Calculated properties

Calculations on a neutral Zn-on-Si antisite in chalcopyrite ZnSiAs2 (I-42d) (under -1% of biaxial strain in the (001) plane (on the ordered crystal's own axes), 32-atom cell, from the pure elements) with DFT-PBE (remark: doubtful: it includes the strain energy of another functional's geometry) yield an E$_{f}$ of 0.85 eV.
Calculations on a neutral Co vacancy in Co2Ni3Si10 (C2/m) (45-atom cell, from the pure elements) with DFT (LDA) (remark: doubtful: it includes the strain energy of another functional's geometry) yield an E$_{f}$ of 3.18 eV.